With optB88-vdW//r2SCAN+rVV10, we obtain for the reaction Cl* + SiH3Cl → H* + SiH2Cl2 on Si(100)-(2×1) with two Cl per dimer, one on each dimer atom (1.18 nm² supercell) (remark: not checked against measurements) a reaction energy (from the separated reactants to the adsorbed products) of -0.40 eV, a reaction energy (from the separated reactants to the separated products) of -0.03 eV and a desorption energy of the gaseous product of 0.37 eV.